DFT results

Task: estimate the r2SCAN+rVV10 with HSE06 band edges result for a Cl atom occupying a S lattice site (ClS) in hexagonal zirconium disulfide (ZrS2) (space group P63mc, No. 186) (Wyckoff site 2a, x = 0, y = 0, z = 0.12).
Answer: unpaired electrons (charge +1) 0.00 and unpaired electrons (charge 0) 1